Compound, Space group, Theory, Heat of formation [eV per atom]
PbSnBe₂P₄, I-4, DFT (PBEsol), -0.13